Simulation summary

[HSE06 hybrid DFT] Zr on Pt's site in free-standing monolayer 1T-PtSe2: charge state with the lowest formation energy at midgap EF = 0.00 e, sole stable charge state = 0.00 e
[LAK ΔSCF on r2SCAN geometries] Ga-Zn-O in the amorphous phase (Ga:Zn at. ratio 2:1), O atom (neighbours Ga at 1.86 Å (which has 4 O), Ga at 1.87 Å (4 O), Ga at 1.90 Å (5 O)), defect-free, quenched sample 6 (remark: not checked against measurements; a learned potential made the glass): ΔBE(O 1s) relative to the O mean in the defect-free film = 0.75 eV
[r2SCAN+rVV10] polar Pca2₁ HfO2 containing Sc on 12.5% of cation sites together with compensating O-site vacancies on 3.12% of O sites, (001) film at 0% biaxial strain, one quasi-random Hf28Sc4O62 cell, uniform polarization reversal with the polar and spacer layers swapping roles (remark: this method missed its lab check; real films switch at far lower fields): homogeneous-switching coercive field from the path's steepest slope, forward = 11.5 MV/cm, intrinsic coercive field from the maximum slope of the switching path, backward = 14.2 MV/cm
[ωB97M-V/SMD//B3LYP-D4] the aqueous cleavage of the Zr-O bond of Zr(OH)F2-OZr(OH)3 (a cluster model of ZrO2) by H2O2 (keeping its O-O bond), 3 further explicit waters, etchant at 1 mol/L, a path on which the metal first binds the new group (remark: this method missed its lab check; the metal has fewer neighbors than in many solids, so may react far more easily than its film; the metal may hold too few waters; ωB97M-V's barriers on metals are below measured ones; forms with a further bridge, which can be much lower, were left out): Gibbs free energy of activation ΔG‡ at 25 °C for the greatest climb from the reactants or any previously reached minimum = 66.2 kJ/mol, log10 k (Eyring, per bond, k in s⁻¹, 25 °C, 1 M etchant) = 1.2